Simulation summary

Calculations on a surface O atom (bonded to Si, and to Ta of the adsorbate; 0.1 Å above the adsorbate-free surface's top heavy atom) beside the adsorbed product of the step O-Ta(NMe2)4* + O3 → O-Ta(NMe2)3(NMeCH2-OOOH)* (earlier: Ta(NMe2)5 binds at O-H and loses NMe2 as HNMe2) on (101) surface of α-cristobalite SiO2 with a single-silanol density of 4.9 nm⁻² (coverage 0.61 × 10¹⁴ cm⁻²) with r²SCAN ΔSCF on r²SCAN+rVV10 geometries (remark: its lab check passed, but had no case like this; the product may have lower forms) yield a core-level O 1s binding energy (from the vacuum level of the adsorbate-free surface, calibrated to one measured line) of 536.23 eV, a core-level O 1s binding-energy shift (relative to the substrate's own line) of -1.75 eV, an initial-state part of the O 1s shift (relative to the substrate's own line) of -0.87 eV and a final-state (screening) part of the O 1s shift (relative to the substrate's own line) of -0.88 eV. With r²SCAN ΔSCF on r²SCAN+rVV10 geometries, we obtain for a surface O atom (bonded to H and 2 Hf; 0.1 Å above the adsorbate-free surface's top heavy atom) beside reacted tBuOH (split into C4H9O (on Hf) and H (on O)) on pristine monoclinic HfO2(-111) (coverage 0.76 × 10¹⁴ cm⁻²) (remark: its lab check passed, but had no case like this; other products may be lower) a core-level O 1s binding energy (from the vacuum level of the adsorbate-free surface, calibrated to one measured line) of 537.05 eV, a core-level O 1s binding-energy shift (relative to the substrate's own line) of 1.57 eV, an initial-state part of the O 1s shift (relative to the substrate's own line) of 0.46 eV and a final-state (screening) part of the O 1s shift (relative to the substrate's own line) of 1.11 eV.